Calculations on HfSn3O8 [P-4m2] (uniaxially strained by -1.5% along [001], zero transverse strain) with r²SCAN yield a static dielectric constant of 9.
Calculations on CoTe5 [P2/m] with HISS (remark: doubtful: it relaxed to a cell whose proportions differ from the given one's by over 8%) yield a lowest optical phonon at the zone centre (negative if imaginary) of -98.71 cm⁻¹.
Calculations on Mg4AuAl [I422] with DFT-LDA yield a volume of 19 Å³ per atom.
With HSE06+D3(BJ), we obtain for AsP5 [Cm] (remark: doubtful: it includes the strain energy of another functional's geometry) a formation energy of 0.1 eV per atom.
Calculations on AgCuVSO3 [P1] with GGA-PBEsol yield a formation energy of -1.1 eV per atom.
With HSEsol, we obtain for MgHf3ZrZn [I4/mmm] a density of states within about 0.4 eV of the Fermi level of 0.559 states/eV per atom.
With GGA-PBEsol, we obtain for chalcopyrite AGS (under biaxial strain of -4.5% in the (001) plane, other dimensions fixed) an energy relative to the unstrained cell of 47.71 meV/atom and a mean in-plane stress, positive in tension of -9.017 GPa.
With GGA-PBEsol, we obtain for ZrVAg [P4/nmm] (at p = 5 GPa) a volume of 17 Å³ per atom.